Calculated properties

PtTaSi (P-62m)
functional: BLYP
E_form: -0.5 eV per atom